V_O in a-In-Ga-O (In:Ga = 1:2), EF at CBM, ½O2 as reference state, 180-atom structure no. 8 by hybrid DFT (HSE06) (remark: a learned potential made the glass; not checked against measurements) -> minimum formation energy among the sites for charge 0 2.38 eV
IGZO (space group P2/m), silver substituting for gallium (Ag_Ga), ordered-cation model, N↑ − N↓ equivalent to 1 μB at q = +1 and 0 μB at q = 0 by r2SCAN + one-dimensional multiphonon theory with HSE06 coupling (remark: one charge would lose its carrier to a band; depends on the cell's size; other routes probably dominate; such values missed their lab check badly, and real capture can be far faster) -> hole capture cross section by direct multiphonon emission at room temperature for the defect in charge state 0 6.1e-21 cm²